First-principles data

Crystal & Symmetry & Method & Heat of formation [eV atom⁻¹] \\
\hline
triclinic Y$_{16}$C$_7$BiS$_8$ & P$\bar{1}$, triclinic & HSE06 hybrid DFT & -1.42 \\